Simulation summary

[rev-vdW-DF2] N on B's site in free-standing monolayer h-BN: most stable charge with Fermi level in mid gap = 0.00 e
[ωB97M-V//r2SCAN+rVV10] SnF4 (001) surface, reaction Sn* + F* + HCl(g) → SnCl* + HF(g) at a top Sn atom (originally bonded to 6 F), lateral cell area of 1.65 nm² (remark: not checked against measurements): reaction energy of the ligand's uptake = -0.36 eV
[LAK + Boltzmann transport with a constant mean free path] LaPdSn (space group Pnma), r2SCAN structure, axes b < a < c (remark: the same calculation in r2SCAN missed its lab check): ordinary weak-field Hall coefficient at 295 K (negative if electron-like) (field along a) = 5.47 ×10⁻¹⁰ m³/C, ordinary weak-field Hall coefficient at 295 K (negative if electron-like) (field along b) = -4.27 ×10⁻¹⁰ m³/C, ordinary weak-field Hall coefficient at 295 K (negative if electron-like) (field along c) = 4.38 ×10⁻¹⁰ m³/C, ordinary weak-field Hall coefficient at 295 K (negative if electron-like) (averaged over directions) = 1.86 ×10⁻¹⁰ m³/C
[HSE06 hybrid DFT] H_i near the a-HfO2/a-In3GaZn2O8 interface, distance to interface 2 = 0.1 Å, in a-HfO2, CN(O) = 1 at q = +1, CN(Hf) = 1 and CN(In) = 1 at q = -1 (remark: one site in one model; one charge is only metastable; this method missed its lab check; includes rebonding): vertical level above valence band of amorphous In3GaZn2O8 (charge 0 to +1) = 0.35 eV, relaxation energy after the vertical transition (charge 0 to +1) = 5.02 eV, mass-weighted displacement ΔQ between the charge states (+1/0) = 6.3 amu^½ Å
[ωB97M-V//r2SCAN+rVV10] AlMe2Cl adsorbed on fluorinated α-Al2O3(0001), with 5.1 terminal F and 5.1 bridging F per nm², coverage 0.73 per nm², intact (remark: not checked against measurements): adsorption energy (against half a free [AlMe2Cl]2 molecule) = -1.07 eV
[ωB97X-D3(BJ)] the gas-phase protolysis Rh(CH2CHCH2)3 + HI → Rh(CH2CHCH2)2I + CH3CHCH2: Rh-C distance (reacting bond in the first reactant) = 2.13 Å, Rh-C Mayer bond order (reacting bond in the first reactant) = 1.77, Hirshfeld charge on the Rh in the first reactant = 0.39 e, H-I distance (reacting bond in the second reactant) = 1.61 Å, H-I Mayer bond order (reacting bond in the second reactant) = 0.99
[PBEsol ΔSCF on r2SCAN geometries] wurtzite ZnO (space group P63mc), F on O's site next to N on O's site, charge 0, atom: F with 4 Zn at 2.11 to 2.32 Å, part of the defect (remark: such values missed their lab check, which had only other elements): core-level F 1s binding-energy shift (relative to F on O's site at charge +1) = -0.47 eV
[r2SCAN meta-GGA] amorphous In-Ga oxide (In:Ga = 1:1), In atom (with a share of the trapped electrons; neighbours O at 2.08, 2.10 and 2.10 Å; nearest metal In at 2.83 Å; 3.16 Å from the defect) at an O vacancy holding one H (charge -1; as H on metal; the missing O was bonded to 2 In and 1 Ga; nearest metals Ga at 1.7 Å, In at 2.3 Å, In at 2.4 Å, Ga at 3.1 Å and In at 3.2 Å) (remark: not checked against measurements; a learned potential made the glass; metals trap two of the electrons, and in HSE06 such forms are almost never as stable as charge +1; without the cell's charged background, about 0.2 eV higher per unit of positive charge; with the core hole its sign may differ): initial-state In 1s binding-energy shift (relative to its element's mean in the defect-free film) = 0.22 eV, initial-state In 1s binding-energy shift (relative to the same atom without the defect) = 0.13 eV
[transition-state theory on PBEsol] Rh/Rh(111), single adatom at an A-type step with alternating Rh and Zn edge atoms (remark: the same calculation in r2SCAN+rVV10 missed its lab check on barriers; the added element's arrangement is assumed): rate per path of descending the step by a hop (25 °C) = 2e-06 s⁻¹, rate per path of descending the step by a hop (100 °C) = 0.0085 s⁻¹, rate per path of descending the step by a hop (250 °C) = 120 s⁻¹, rate per path of descending the step by a hop (400 °C) = 23000 s⁻¹
[GGA-PBEsol] θ-CuAl2, Pd-on-Cu substitution (remark: not checked against measurements): relaxation volume = 4.6 Å³, slope of the formation energy with tensile biaxial strain in the (001) plane = -27 meV/%, slope of the formation energy with tensile strain under uniaxial stress along [100] = -9 meV/%
[GGA-PBEsol] zircon (ZrSiO4), F at an interstitial site, in the lowest-energy configuration along its migration path (remark: a rival form or path lies close; not checked against measurements): relaxation volume (charge -1, Fermi level at the valence band top) = 2.9 Å³, relaxation volume (charge -1, Fermi level at the conduction band bottom) = -1.2 Å³
[r2SCAN meta-GGA] a-InGaZnO4 (low density, 4.75 g/cc), O atom (bonded to 3 In and 1 Zn at 2.05 to 2.61 Å), quenched sample no. 8, free of defects (remark: such values missed their lab check; a learned potential made the glass): quadrupole coupling C_Q of ¹⁷O = -2.79 MHz, field-gradient asymmetry η = 0.80
[r2SCAN meta-GGA] amorphous mixed oxide of indium, gallium and zinc in the atomic proportions 1:3:6, O atom (bonded to 4 Zn; 3.81 Å from the defect) at interstitial H (charge +1; as a hydroxyl; nearest metals Zn at 2.5 Å, In at 2.5 Å, Zn at 2.8 Å, In at 2.8 Å and Zn at 2.8 Å) (remark: not checked against measurements; a learned potential made the glass; without the cell's charged background, about 0.2 eV higher per unit of positive charge; with the core hole its sign may differ): initial-state O 1s binding-energy shift (relative to its element's mean in the defect-free film) = 0.17 eV, initial-state O 1s binding-energy shift (relative to the same atom without the defect) = -0.08 eV
[rev-vdW-DF2] cyclo[CCCHCHCH] on Ru/Si-terminated CsCl-type RuSi(110): shortest bond from adsorbate C to surface Si = 1.91 Å, shortest bond from adsorbate C to surface Ru = 2.25 Å, longest C-C bond length within the adsorbate = 1.50 Å, C-H bond length within the adsorbate = 1.09 Å
[PBE0-D3(BJ)] gaseous InMe2(nBu): dipole moment = 0.28 D, HOMO energy = -6.58 eV, calculated HOMO-LUMO gap = 5.76 eV, zero-point energy = 502.5 kJ/mol, standard entropy at 298 K = 475 J/(mol K), harmonic wavenumber of the strongest infrared band = 3006 cm-1
[ωB97M-V//ωB97X-D3(BJ)] the gas-phase dissociation WOF2⁺ → WF2 + O⁺ (remark: not checked against measurements; a ground state's spin is unsure): dissociation energy at 0 K = 11.69 eV
[transition-state theory on r2SCAN+rVV10] clean tungsten (110) surface, tris(dimethylamino)silane adsorbed on a full inhibitor layer of aniline (bound by aniline → C6H6N* + ½ H2; 2.0 per nm²), less one molecule per cell,, lateral cell area 1.48 nm², under 10 Pa of gas (remark: not checked against measurements; with estimated vibrations): log10 of the equilibrium fractional coverage by the intact molecule, ignoring reactions (250 °C) = -0.4
[transition-state theory on RPBE//r2SCAN+rVV10] otherwise unpassivated GaAs(110) surface, reaction H* + H* → H2(g) (recombinative desorption) at two bonded surface atoms (Ga-H and As-H), 1.35 nm² slab cell (remark: r2SCAN+rVV10 missed its lab check on barriers; a higher saddle may lie on the way): log10 of the rate constant of crossing the barrier in s⁻¹ (400 °C) = 4.1, log10 of the rate constant of crossing the barrier in s⁻¹ (550 °C) = 5.7, log10 of the rate constant of crossing the barrier in s⁻¹ (700 °C) = 6.9
[HISS] O vacancy near the interface of HfO2/SiO2 on the (110) surface of Si, 1.6 Å into the amorphous SiO2 from interface 2, the first interface of SiO2 with HfO2, at a site bonded to 2 Si (remark: one site in one model; shallow levels aren't counted): stable charge across the gap of Si = 0.00 e
[B2GP-PLYP-D3(BJ)//ωB97X-D3(BJ)] gas-phase dissociative ionization e⁻ + SnCl2(thf) → SnCl(thf)⁺ + Cl + 2 e⁻, thf: tetrahydrofuran (remark: not checked against measurements): thermochemical threshold energy at 0 K = 9.93 eV
[rev-vdW-DF2] AlHI2* on Al/Sc-terminated Al3Sc(111) (remark: this method missed its lab check; some starts fell apart, so it may be short-lived): adsorption energy (negative if bound) = -2.24 eV, formation energy (against Al(s), HI(g) and H2(g)) = -3.66 eV
[r2SCAN+rVV10] polar orthorhombic (Pca21) ZrO2 with Co on 6.25% of the cation sites and compensating vacancies on 3.12% of the O sites, stress-free, one quasi-random Zr30Co2O62 cell: mean Bader charge of Co = 1.36 e, mean Bader charge of Zr = 2.68 e, mean Bader charge of O = -1.34 e
[RPBE//r2SCAN+rVV10] amorphous Ta2O5 with a surface OH concentration of 4.7 per nm², reaction O-HfCl3* + H2O → O-HfCl2(OH)* + HCl (co-reactant's ligand exchange; following O-H* + HfCl4 → O-HfCl3* + HCl; the grafted Hf is bonded to two O and one OH of the surface), 1.27 nm² slab cell (remark: not checked against measurements; one patch of a glass that a learned potential made): adsorption energy before reaction (negative if bound) = -0.38 eV, reaction energy (from the separated reactants to the separated products, at the best site found) = -0.08 eV
[r2SCAN+rVV10] amorphous SiO2 surface with 4.1 OH groups per nm², band of the antisymmetric deformation of CH3 bonded to N (4 modes per cell) at the reacting site after the step O-H* + SiMe3(NMe2) → O-SiMe2(NMe2)* + CH4, lateral cell size 1.5 nm² (remark: such values missed their lab check in r2SCAN+rVV10; one small patch, and a learned potential made the glass; noisy force constants; the product may have lower forms): harmonic wavenumber of the band's lowest mode = 1473 cm-1, harmonic wavenumber of the band's highest mode = 1511 cm-1, harmonic wavenumber (as seen by a field normal to the surface) = 1485 cm-1, harmonic wavenumber (as seen by a field parallel to the surface) = 1494 cm-1
[rev-vdW-DF2] reaction Mo((CH3)3CN)(N(CH3)2)2* → Mo(N(CH3)2)2* + (CH3)3CN* on Mo(321) (remark: this method puts whole depositions too far uphill): reaction energy (each species adsorbed separately) = -0.81 eV
[r2SCAN+rVV10] wurtzite CdSe (space group P63mc), Si on Se's site (remark: the spin is unsure): unpaired electrons (charge +4) = 0.0, unpaired electrons (charge +3) = 1, unpaired electrons (charge +2) = 0.0, unpaired electrons (charge -1) = 1, local moment on the Si atom (charge +3, in its PAW sphere) = 0.18 μB, local moment on the Si atom (charge -1, in its PAW sphere) = 0.18 μB
[r2SCAN with half a core hole] amorphous mixed oxide of indium, gallium and zinc in the atomic proportions 10:1:1, O atom (neighbours Zn at 1.99 Å (which has 4 O), In at 2.17 Å (5 O), In at 2.28 Å (6 O), In at 2.38 Å (6 O); 2.6 Å from the defect) at an O vacancy (charge +2; the missing O was bonded to 3 In; nearest metals In at 2.4 Å, In at 2.6 Å, In at 2.9 Å, In at 2.9 Å and Zn at 3.2 Å), broadened by 1 eV, energy scale aligned to the experimental peak of ZnO (remark: such values missed their lab check; a learned potential made the glass): onset of the O K-edge absorption (where the cross-section reaches 0.25 Mb) = 530.95 eV, centroid of the O K-edge absorption (over 528 to 548 eV) = 537.77 eV, peak energy of the O K-edge absorption (1st of 2 peaks) = 532.9 eV, peak energy of the O K-edge absorption (2nd of 2 peaks) = 539.0 eV
[ωB97M-V/C-PCM//B3LYP-D4] cleavage of the Si–O bond by aqueous OH⁻ in the SiF3-OSiF3 cluster model of SiO2, microsolvated by 3 extra waters, 1 mol/L etchant, associative route (remark: this method missed its lab check; no saddle was found, so a constrained structure stands in for it; in ωB97M-V/SMD it lies below a neighboring minimum, so is no barrier from that side): Gibbs energy of the first transition state relative to the separated reactants (Si-O forms, 25 °C) = 39.8 kJ/mol
[LC-ωPBE-D3(BJ)/SMD//B3LYP-D4 with no outer waters] [In(H2O)6]³⁺ + C2H3N4⁻ ⇌ [In(C2H4N4)(OH)(H2O)4]²⁺ + H2O in water, ligand, in any protonation state: 3-amino-1,2,4-triazole (remark: the same calculation in ωB97M-V/SMD missed its lab check; the method's mean absolute error on like measurements is 8.8 log units): log10 of the binding constant at 25 °C = 23.8
[ωB97M-V/SMD//B3LYP-D4 with no outer waters] aqueous [MoCl(OH)(H2O)4]⁺ ion, oct., spin mult. 4: Wiberg bond order from Mo to Cl = 0.62, Wiberg bond order from Mo to hydroxide = 0.69, lowest Wiberg bond order from Mo to water = 0.27, highest Wiberg bond order from Mo to water = 0.34
[one-shot HSE06 on r2SCAN+rVV10 orbitals and geometries] free-standing rutile (P42/mnm) TiO2(110) slab with 4 cation layers, +2% in-plane biaxial strain, unpassivated (remark: not checked against measurements; the k-mesh can miss a band edge): ionisation energy (mean of both faces) = 8.29 eV
[transition-state theory on rev-vdW-DF2//r2SCAN+rVV10] clean TiN(100) surface, tetrakis(dimethylamido)zirconium adsorbed, lateral cell area 1.16 nm², under 10 Pa of gas (remark: not checked against measurements): log10 of the equilibrium fractional coverage by the intact molecule, ignoring reactions (250 °C) = 0.0